CaAg2GeSi (space group I4mm)
functional: r²SCAN-L
remark: doubtful: it includes the strain energy of another functional's geometry
ΔEf: -0.25 eV per atom

La₂AgAuGa₄ (space group Amm2, #38)
functional: r²SCAN+SOC
ΔEf: -0.65 eV per atom

EuHg3 (space group P63/mmc)
functional: DFT-r2SCAN
remark: not the ground state
ΔEf: -0.49 eV per atom

Sc₄As₂PS (space group Imma, #74)
functional: DFT-PBEsol
ΔEf: -1.63 eV per atom

Ta₄Mo₃ (space group P6/mmm, #191)
functional: DFT-r2SCAN
ΔEf: -0.02 eV per atom

Ti₂Pd₂In (space group P4/mbm, #127)
functional: DFT (LDA)
remark: doubtful: it includes the strain energy of another functional's geometry
ΔEf: -0.54 eV per atom

magnesium nitride (space group P6₃/mmc, #194)
functional: SevenNet-0 (machine-learned potential)
ΔEf: -0.71 eV per atom
observed: Mg3N2 (cubic, Ia-3): formation enthalpy -461 kJ/mol

CaMgAuAl (space group C2/m, #12)
functional: DFT-PBEsol
ΔEf: -0.55 eV per atom

TiSe (space group P-6m2)
functional: DFT-HSE06
remark: doubtful: it includes the strain energy of another functional's geometry
ΔEf: -1.28 eV per atom
observed: TiSe (phase not stated): formation enthalpy -222 kJ/mol (298.15 K, provisional value, uncertainty 42 kJ/mol, phase homogeneity range uncertain, calorimetry)

CoRuP₂ (space group P2₁/m, #11)
functional: DFT-r2SCAN
ΔEf: -0.56 eV per atom

Hf₃Ti₄CN₆ (space group R3m, #160)
functional: DFT-HSE06
ΔEf: -1.67 eV per atom

tin arsenide (space group R3m, #160)
functional: HSE06+D3(BJ)
remark: doubtful: it includes the strain energy of another functional's geometry
ΔEf: -0.03 eV per atom